First-principles data

With RPBE, we obtain for orthorhombic Mn3O2F4 (space group Pmn21, #31) a largest spin moment on one atom of 4.239 μB.